Computed values

Q: What does PBE+D3(BJ) give for a two-dimensional structure of orthorhombic WTe₂ (thickness of 2 layers) (remark: doubtful)?
A: The density of states within about 0.2 eV of the Fermi level is 0.184 states/eV per atom.

Task: estimate the rev-vdW-DF2 result for a sheet of FeGa2S4 (P-3m1) (2 layers).
Answer: density of states within about 0.2 eV of the Fermi level 0.609 states/eV per atom, spin polarisation near the Fermi level -47.71 % and largest spin moment on one atom 3.228 μB

Q: What does PBEsol give for fluorite-type Al2Cu (Fm-3m)?
A: The density of states within about 0.2 eV of the Fermi level is 0.280 states/eV per atom and the mean Fermi velocity is 11.46 10⁵ m/s.

Task: estimate the optB88-vdW result for Ru3Ga (P63/mmc).
Answer: density of states within about 0.2 eV of the Fermi level 1.425 states/eV per atom

Task: estimate the PBEsol result for the (100) surface of lautite (CuAsS) (Pnma) (22.5 Å film).
Answer: density of states within about 0.2 eV of the Fermi level 0.064 states/eV per atom

Task: estimate the revPBE+D3(BJ) result for the Ag₂CuAl₂ (0 0 1) surface (Immm) (d_slab = 6.8 Å) (remark: doubtful).
Answer: density of states within about 0.2 eV of the Fermi level 0.554 states/eV per atom

Task: estimate the PBE result for the TiNbCN (11-20) surface (R3m) (d_slab = 6.1 Å).
Answer: density of states within about 0.2 eV of the Fermi level 0.446 states/eV per atom

Q: What does AM05 give for the Ba₂GeSi (0 1 0) surface (Amm2) (d_slab = 7.5 Å)?
A: The density of states within about 0.2 eV of the Fermi level is 0.804 states/eV per atom.

Task: estimate the PBEsol result for the HfVO₄ (0 1 0) surface (Cmmm) (d_slab = 6.6 Å).
Answer: density of states within about 0.2 eV of the Fermi level 0.348 states/eV per atom, spin polarisation near the Fermi level 100 % and largest spin moment on one atom 0.792 μB

Q: What does PBEsol give for a (0001) film of Zr3CN (about 10 Å thick, with Si for the outermost C)?
A: The density of states within about 0.2 eV of the Fermi level is 0.820 states/eV per atom.

Task: estimate the PBE result for the MnNiTe₂ (10-10) surface (P-3m1) (d_slab = 7.0 Å).
Answer: density of states within about 0.2 eV of the Fermi level 0.637 states/eV per atom, spin polarisation near the Fermi level 19.03 % and largest spin moment on one atom 3.698 μB

Task: estimate the PBE+D3(BJ)-ATM result for the (10-10) surface of PtTe2 (P-3m1) (7.0 Å film).
Answer: density of states within about 0.2 eV of the Fermi level 0.202 states/eV per atom